Calculated properties

1. Cs2IrOCl5 (Cmcm), (001) surface, 17.3 Å film: LDA electron affinity 5.25 eV
2. monoclinic Sc₂Te₃ (scandium sesquitelluride) (C2/m), (0 1 0)-oriented surface, thickness t = 12.2 Å: HSE06 electron affinity 4.05 eV
3. tetragonal CdPb₄S₅ (I4/m), (0 0 1)-oriented surface, thickness t = 11.7 Å: HISS electron affinity 2.73 eV
4. monoclinic MoS₂Se₂W (C2/m), two-dimensional structure, number of layers: 3: r2SCAN+D3(BJ) (remark: doubtful) electron affinity 3.72 eV
5. trigonal Bi₂O₆U (P-3m1), (11-20)-oriented surface, thickness t = 3.9 Å: PBEsol electron affinity 4.01 eV
6. tetragonal As₅BGa₂In₂ (I-4m2), (1 0 0)-oriented surface, thickness t = 7.9 Å: r2SCAN+D3(BJ) electron affinity 4.38 eV
7. K4CdBi2 (R-3m), (11-20) surface, 12.2 Å film: r²SCAN electron affinity 2.45 eV
8. monoclinic Cs₂Ge₃Te₅ (C2/m), (0 1 0)-oriented surface, thickness t = 4.3 Å: LDA electron affinity 3.81 eV